DFT results

With GGA-PBEsol, we obtain for ZrTiN2 (Pmmn) (remark: doubtful: it includes the strain energy of another functional's geometry) an enthalpy of formation of -1.83 eV/atom.
Calculations on a Hf-for-Ta substitution (HfTa) in tetragonal ordered Ta0.5Nb0.5Ru (P4/mmm, tetragonal) (site fraction 1/8) with r²SCAN yield a DOS near EF (about ±0.4 eV) of 0.782 states/eV per atom.